Q: What does DFT (r2SCAN) give for N6NbTa2V3 (space group P-6) (remark: doubtful: it includes the strain energy of another functional's geometry)?
A: The TaVN2–NbVN2 mixing energy (P-6 endmembers as reference) is -5.011 meV per atom.